Computed values

With PBEsol, we obtain for the (100) surface of La7ThTa7SiO32 in P1 a surface formation energy of 0.89 J/m².

Calculations on the (100) surface plane of MgBeSe2 in Pna21, No. 33 with r2SCAN yield a surface formation energy of 0.46 J/m².

Calculations on the (201) surface plane of Zn2Ga2S5 in C2, No. 5 with r2SCAN yield a surface formation energy of 0.55 J/m².

Calculations on CaAl2SiO6 in C2 with r2SCAN yield a crystal density of 3.44 g/cc, a formation energy ΔE_cp relative to the most competing phases of 21 meV per atom and a cohesive energy per atom of 6.39 eV/atom. When CaAl2SiO6 (pyroxene, C2/c) is measured, the density is 3.36 g/cm³.

With r2SCAN, we obtain for HoOF in Pnma a crystal density of 9.24 g/cc and a formation energy ΔE_cp relative to the most competing phases of 46 meV per atom. Experimentally, HoOF (phase not stated) has a density of 8.4 g/cm³.

Calculations on AgAlTe2 in I-42d, No. 122 with HSE06+D3 yield a theoretical band-gap energy of 2.31 eV. When it is measured, the band gap is 2.35 eV (chalcopyrite).

Calculations on K2YHfAu4 in P4/mmm, No. 123 with PBEsol yield a total magnetic moment per atom of 0.00 μ_B/atom.

Calculations on Pb3HfO8 in P2/c with r2SCAN yield a self-trapping energy of the hole polaron of 0.46 eV and a single-particle level of the hole polaron measured from the VBM of 1.15 eV.